Computed values

| formula | symmetry | system | functional | remark | result |
|---|---|---|---|---|---|
| Bi3Ac2Li4Rb2Sb | Cm, no. 8 | - | DFT-PBEsol | - | average volume per atom 32 A^3/atom |
| LaAg3Al | I4mm | Sn substituting for Al, 1 in 5 | optB86b-vdW | doubtful: it includes the strain energy of another functional's geometry | energy of substitution -0.3 eV |
| Sn3InAg2Cu2Ni4 | Imm2, no. 44 | - | DFT-r2SCAN | - | average DOS within approximately ±0.4 eV of the Fermi level 0.475 states/eV per atom; enthalpy of mixing ΔH_mix from the Amm2 end members Ni2CuAgIn2 and Ni2CuAgSn2 -11.29 meV per atom |
| BiTlLi2Cl6 | R-3, no. 148 | neutral thallium interstitial, 30-atom cell | DD-RSH-CAM | - | calculated energy gap between occupied and unoccupied states 2.911 eV; net spin magnetization integrated over the cell 1 Bohr magnetons; highest spin moment of any atom 0.392 Bohr magnetons |
| In4Se3S | - | antimony-on-selenium substitution (site 3 of 3) in a sheet, 1 in 12 | DFT-HSE06 | doubtful | IP 6.3 eV |
| W3NbS3Se5 | Pm, no. 6 | neutral niobium interstitial, 24-atom cell, from the pure elements | r2SCAN+SOC | doubtful: it includes the strain energy of another functional's geometry | E_form 1.1 eV |
| Al3P2As | P-4m2, no. 115 | neutral aluminum-site vacancy (site 4 of 4), 48-atom cell, from the pure elements | rSCAN | doubtful: it includes the strain energy of another functional's geometry | E_form 4.4 eV |
| 2H-NbSe2 | P63/mmc, no. 194 | bromine-on-selenium substitution, 1 in 16 | r2SCAN+D3(BJ) | - | unit-cell parameter a 3.458 Å; lattice constant c 12.95 Å; avg. dopant–NN distance (3 neighbors) 2.719 Å; relative change in mean atomic volume 0.428 % |
| In6AsSb5 | P-1, no. 2 | sulfur-on-antimony substitution (site 3 of 3), 1 in 10 | DFT-PBEsol | - | energy of substitution -0.9 eV |
| ZrHf2C3 | P-1, no. 2 | tungsten-on-zirconium substitution, 1 in 4 | DFT-r2SCAN | - | unit-cell parameter a 3.273 Å; b lattice parameter 5.667 Å; lattice constant c 8.657 Å; avg. dopant–NN distance (6 neighbors) 2.248 Å; relative change in mean atomic volume -2.342 % |
| CdZn6S7 | R3m | neutral Zn vacancy (site 2 of 6), 42-atom cell | DFT-PBEsol | - | calculated largest eigenvalue gap in the neighborhood of the Fermi level 1.554 eV; calculated energy gap between occupied and unoccupied states 0.000 eV |
| SnZrTe2S2 | - | isolated sheet | MS-B86bl | - | average DOS within approximately ±0.4 eV of the Fermi level 0.199 states/eV per atom |